First-principles data

An In atom (bonded to 7 O; 3.68 Å from the defect) at an O vacancy holding two H (charge 0; as two H on metals; the missing O was bonded to 1 In and 2 Ga; nearest metals Ga at 1.9 Å, Ga at 2.0 Å, In at 2.5 Å, In at 3.1 Å and In at 3.3 Å) in amorphous In-Ga oxide (In:Ga = 2:1) was studied in LAK on r2SCAN geometries (remark: such values missed their lab check, which had only other elements; a learned potential made the glass), where its ¹¹⁵In C_Q equals 165 MHz.

An In atom (bonded to 6 O at 2.07 to 2.34 Å) in amorphous In$_2$O$_3$ (a-In$_2$O$_3$) (defect-free, quenched sample 6) was studied in DFT (r2SCAN) (remark: such values missed their lab check, which had only other elements; a learned potential made the glass), where its ¹¹⁵In C_Q equals 182 MHz and its asymmetry η$_Q$ of the quadrupole coupling tensor equals 0.57.

Within LAK on r2SCAN geometries, an In atom (bonded to 5 O; to 6 O without the defect; 3.34 Å from the defect) at an O vacancy holding two H (charge 0; as two H on metals; the missing O was bonded to 1 In, 1 Ga and 2 Zn; nearest metals In at 2.1 Å, Zn at 2.1 Å, Zn at 2.1 Å, Ga at 2.5 Å and Zn at 3.4 Å) in a-InGaZnO (In:Ga:Zn = 1:1:2) (remark: such values missed their lab check, which had only other elements; a learned potential made the glass) is found to have a ¹¹⁵In C_Q of -300 MHz.

Within DFT (r2SCAN), an In atom (bonded to 5 O at 2.05 to 2.21 Å) in a-InGaZnO (In:Ga:Zn = 2:1:3) (defect-free, quenched sample 7) (remark: such values missed their lab check, which had only other elements; a learned potential made the glass) is found to have a ¹¹⁵In C_Q of 103 MHz and an asymmetry η$_Q$ of the quadrupole coupling tensor of 0.33.

An In atom (bonded to 6 O; 3.90 Å from the defect) at interstitial H (charge -1; as H on metal; nearest metals In at 1.7 Å, Ga at 2.7 Å, In at 2.8 Å, Ga at 2.8 Å and Ga at 3.4 Å) in non-crystalline In-Ga oxide of metal composition In:Ga = 1:1 was studied in LAK on r2SCAN geometries (remark: such values missed their lab check, which had only other elements; a learned potential made the glass; usually not the lowest form at this charge), where its ¹¹⁵In C_Q equals 131 MHz.

Within DFT (r2SCAN), an In atom (bonded to 5 O; 3.36 Å from the defect) at interstitial H (charge +1; as a hydroxyl; nearest metals In at 2.6 Å, In at 2.6 Å, In at 2.9 Å, In at 3.4 Å and In at 3.5 Å) in non-crystalline In-Zn oxide of metal composition In:Zn = 2:1 (remark: such values missed their lab check, which had only other elements; a learned potential made the glass; the sign means little, as η is near 1) is found to have a ¹¹⁵In C_Q of -141 MHz and an asymmetry η$_Q$ of the quadrupole coupling tensor of 0.91.

An In atom (bonded to 5 O; to 6 O without the defect; 1.86 Å from the defect) at an O vacancy with one H 3.4 Å away (charge -1; as H on metal; the missing O was bonded to 3 In and 1 Zn; the metals nearest to the vacant site are Zn at 1.6 Å, In at 1.9 Å, In at 1.9 Å, In at 2.8 Å and In at 3.4 Å) in non-crystalline In-Zn oxide of metal composition In:Zn = 1:1 was studied in LAK on r2SCAN geometries (remark: such values missed their lab check, which had only other elements; a learned potential made the glass; it may ionize in a larger cell; metals trap two of the electrons, and in HSE06 such forms are almost never as stable as charge +1), where its ¹¹⁵In C_Q equals -158 MHz.

An In atom (bonded to 6 O at 2.09 to 2.40 Å) in non-crystalline In-Zn oxide of metal composition In:Zn = 5:1 (defect-free, quenched sample 5) was studied in HSE06 on r2SCAN geometries (remark: such values missed their lab check, which had only other elements; a learned potential made the glass), where its ¹¹⁵In C_Q equals -224 MHz.

An In atom (bonded to 5 O; 3.57 Å from the defect) at interstitial H (charge -1; as a hydroxyl; nearest metals Zn at 2.2 Å, Zn at 2.4 Å, Zn at 2.5 Å, In at 3.0 Å and In at 3.1 Å) in a-InGaZnO (In:Ga:Zn = 3:2:1) was studied in LAK on r2SCAN geometries (remark: such values missed their lab check, which had only other elements; a learned potential made the glass; the structure isn't a minimum in HSE06; it may ionize in a larger cell; metals trap two of the electrons, and in HSE06 such forms are almost never as stable as charge +1), where its ¹¹⁵In C_Q equals -115 MHz.

An In atom (bonded to 5 O; 3.73 Å from the defect) at an O vacancy with one H 3.1 Å away (charge -1; as H on metal; the missing O was bonded to 4 In; the metals nearest to the vacant site are In at 1.7 Å, In at 1.9 Å, In at 2.2 Å, In at 3.1 Å and In at 3.7 Å) in a-InGaZnO (In:Ga:Zn = 10:1:1) was studied in HSE06 on r2SCAN geometries (remark: such values missed their lab check, which had only other elements; a learned potential made the glass; it may ionize in a larger cell; metals trap two of the electrons, and in HSE06 such forms are almost never as stable as charge +1), where its ¹¹⁵In C_Q equals -102 MHz.

An In atom (with a share of the trapped electrons; neighbours O at 2.12, 2.26, 2.41, 2.46 and 2.53 Å; nearest metal Ga at 3.24 Å; 1.85 Å from the defect) at an O vacancy (charge 0; the missing O was bonded to 2 In and 1 Ga; nearest metals In at 1.9 Å, In at 2.1 Å, Ga at 2.1 Å, In at 3.4 Å and In at 3.5 Å) in non-crystalline In-Ga oxide of metal composition In:Ga = 3:1 was studied in DFT (r2SCAN) (remark: such values missed their lab check, which had only other elements; a learned potential made the glass; it may ionize in a larger cell), where its ¹¹⁵In C_Q equals -108 MHz and its asymmetry η$_Q$ of the quadrupole coupling tensor equals 0.79.

An In atom (bonded to 6 O; 3.42 Å from the defect) at an O vacancy with one H 2.2 Å away (charge -1; as H on metal; the missing O was bonded to 2 Ga and 1 Zn; the metals nearest to the vacant site are Ga at 1.6 Å, Ga at 1.6 Å, Zn at 2.1 Å, Ga at 3.2 Å and Zn at 3.4 Å) in non-crystalline InGaZnO$_4$ formed by cooling at 3 kelvin per picosecond was studied in LAK on r2SCAN geometries (remark: such values missed their lab check, which had only other elements; a learned potential made the glass; metals trap two of the electrons, and in HSE06 such forms are almost never as stable as charge +1), where its ¹¹⁵In C_Q equals -106 MHz.

Within HSE06 on r2SCAN geometries, an In atom (bonded to 5 O at 2.05 to 2.21 Å) in non-crystalline In-Ga oxide of metal composition In:Ga = 1:5 (defect-free, quenched sample 8) (remark: such values missed their lab check, which had only other elements; a learned potential made the glass) is found to have a ¹¹⁵In C_Q of 265 MHz.

An In atom (bonded to 4 O; 3.42 Å from the defect) at interstitial H (charge -1; as H on metal; nearest metals Zn at 1.7 Å, Zn at 1.8 Å, In at 3.0 Å, Ga at 3.0 Å and In at 3.2 Å) in amorphous In-Ga-Zn oxide (In:Ga:Zn = 2:1:2) was studied in HSE06 on r2SCAN geometries (remark: such values missed their lab check, which had only other elements; a learned potential made the glass; usually not the lowest form at this charge), where its ¹¹⁵In C_Q equals -317 MHz.

An In atom (bonded to 5 O; to 6 O without the defect; 2.15 Å from the defect) at an O vacancy (charge 0; the missing O was bonded to 1 In, 1 Ga and 1 Zn; nearest metals Ga at 1.4 Å, Zn at 1.6 Å, In at 2.1 Å, Zn at 3.3 Å and Zn at 3.4 Å) in a-InGaZnO (In:Ga:Zn = 5:1:3) was studied in HSE06 on r2SCAN geometries (remark: such values missed their lab check, which had only other elements; a learned potential made the glass), where its ¹¹⁵In C_Q equals 266 MHz.

An In atom (bonded to 5 O; 3.20 Å from the defect) at an O vacancy with one H 3.7 Å away (charge -1; as H on metal; the missing O was bonded to 1 In, 1 Ga and 2 Zn; the metals nearest to the vacant site are Zn at 1.6 Å, In at 2.0 Å, In at 2.2 Å, Zn at 2.3 Å and Ga at 3.0 Å) in a-InGaZnO (In:Ga:Zn = 4:2:3) was studied in LAK on r2SCAN geometries (remark: such values missed their lab check, which had only other elements; a learned potential made the glass; it may ionize in a larger cell; metals trap two of the electrons, and in HSE06 such forms are almost never as stable as charge +1), where its ¹¹⁵In C_Q equals 153 MHz.

An In atom (bonded to 5 O; 2.70 Å from the defect) at interstitial H (charge -1; as a hydroxyl; nearest metals In at 2.6 Å, In at 2.7 Å, In at 2.7 Å, In at 2.7 Å and In at 2.7 Å) in amorphous In-Ga-Zn oxide (In:Ga:Zn = 4:1:1) was studied in DFT (r2SCAN) (remark: such values missed their lab check, which had only other elements; a learned potential made the glass; the structure isn't a minimum in HSE06; it may ionize in a larger cell; metals trap two of the electrons, and in HSE06 such forms are almost never as stable as charge +1), where its ¹¹⁵In C_Q equals -169 MHz and its asymmetry η$_Q$ of the quadrupole coupling tensor equals 0.82.

Within LAK on r2SCAN geometries, an In atom (bonded to 6 O; 3.67 Å from the defect) at interstitial H (charge +1; as a hydroxyl; nearest metals In at 2.6 Å, In at 2.6 Å, In at 2.6 Å, Ga at 2.7 Å and In at 2.8 Å) in a-InGaZnO (In:Ga:Zn = 3:1:1) (remark: such values missed their lab check, which had only other elements; a learned potential made the glass; includes a lasting rearrangement of the glass) is found to have a ¹¹⁵In C_Q of -150 MHz.

An In atom (bonded to 6 O; 2.90 Å from the defect) at interstitial H (charge +1; as a hydroxyl; nearest metals Ga at 2.6 Å, In at 2.7 Å, In at 2.8 Å, In at 2.9 Å and Zn at 3.3 Å) in amorphous In-Ga-Zn oxide (In:Ga:Zn = 5:1:6) was studied in DFT (r2SCAN) (remark: such values missed their lab check, which had only other elements; a learned potential made the glass), where its ¹¹⁵In C_Q equals -300 MHz and its asymmetry η$_Q$ of the quadrupole coupling tensor equals 0.18.

Within DFT (r2SCAN), an In atom (bonded to 6 O; 3.30 Å from the defect) at interstitial H (charge +1; as a hydroxyl; nearest metals Zn at 2.3 Å, Zn at 2.5 Å, Zn at 2.8 Å, Ga at 3.1 Å and Zn at 3.1 Å) in a-InGaZnO (In:Ga:Zn = 3:1:2) (remark: such values missed their lab check, which had only other elements; a learned potential made the glass; the sign means little, as η is near 1) is found to have a ¹¹⁵In C_Q of 62 MHz and an asymmetry η$_Q$ of the quadrupole coupling tensor of 0.94.

Within HSE06 on r2SCAN geometries, an In atom (bonded to 6 O and 1 H; to 6 O without the defect; 2.06 Å from the defect) at an O vacancy holding one H (charge +1; as H on metal; the missing O was bonded to 3 In and 1 Ga; nearest metals In at 2.3 Å, In at 2.4 Å, Ga at 2.4 Å, In at 2.5 Å and Ga at 2.8 Å) in amorphous In-Ga-Zn oxide (In:Ga:Zn = 2:3:1) (remark: such values missed their lab check, which had only other elements; a learned potential made the glass) is found to have a ¹¹⁵In C_Q of -189 MHz.

Within DFT (r2SCAN), an In atom (bonded to 5 O; to 6 O without the defect; 3.88 Å from the defect) at an O vacancy (charge +2; the missing O was bonded to 1 In and 2 Ga; nearest metals Ga at 1.7 Å, Ga at 2.2 Å, In at 2.3 Å, Zn at 3.1 Å and In at 3.3 Å) in a-InGaZnO (In:Ga:Zn = 2:1:1) (remark: such values missed their lab check, which had only other elements; a learned potential made the glass; includes a lasting rearrangement of the glass; the sign means little, as η is near 1) is found to have a ¹¹⁵In C_Q of 283 MHz and an asymmetry η$_Q$ of the quadrupole coupling tensor of 0.90.

Within HSE06 on r2SCAN geometries, an In atom (bonded to 6 O at 2.10 to 2.30 Å) in non-crystalline In-Zn oxide of metal composition In:Zn = 1:5 (defect-free, quenched sample 3) (remark: such values missed their lab check, which had only other elements; a learned potential made the glass) is found to have a ¹¹⁵In C_Q of 128 MHz.

An In atom (bonded to 5 O; to 6 O without the defect; 2.75 Å from the defect) at an O vacancy holding two H (charge +2; as one H on metal and a hydroxyl; the missing O was bonded to 2 In and 2 Zn; nearest metals In at 2.1 Å, Zn at 2.1 Å, Zn at 2.4 Å, In at 2.8 Å and Zn at 3.0 Å) in non-crystalline In-Zn oxide of metal composition In:Zn = 1:2 was studied in DFT (r2SCAN) (remark: such values missed their lab check, which had only other elements; a learned potential made the glass; the sign means little, as η is near 1), where its ¹¹⁵In C_Q equals -184 MHz and its asymmetry η$_Q$ of the quadrupole coupling tensor equals 0.92.

An In atom (bonded to 5 O; 3.26 Å from the defect) at an O vacancy (charge +2; the missing O was bonded to 2 Ga and 1 Zn; nearest metals Ga at 1.8 Å, Zn at 1.9 Å, Ga at 2.7 Å, In at 3.1 Å and Zn at 3.1 Å) in a-InGaZnO (In:Ga:Zn = 1:3:6) was studied in DFT (r2SCAN) (remark: such values missed their lab check, which had only other elements; a learned potential made the glass), where its ¹¹⁵In C_Q equals -171 MHz and its asymmetry η$_Q$ of the quadrupole coupling tensor equals 0.80.

Within DFT (r2SCAN), an In atom (bonded to 4 O at 2.04 to 2.16 Å) in amorphous In-Ga oxide (In:Ga = 1:2) (defect-free, quenched sample 4) (remark: such values missed their lab check, which had only other elements; a learned potential made the glass) is found to have a ¹¹⁵In C_Q of -209 MHz and an asymmetry η$_Q$ of the quadrupole coupling tensor of 0.36.